Computed values

initially bare anatase TiO2(101), after adsorbing 2.6 HCl per nm², 1.16 nm² cell; r2SCAN+rVV10 (remark: from a provisional projection); mean ICOHP of the intact back bonds to Ti before the modification (surface O bonded to 1 H of the added atoms): -5.92 eV; mean ICOHP of the intact back bonds to Ti after the modification (surface O bonded to 1 H of the added atoms): -3.78 eV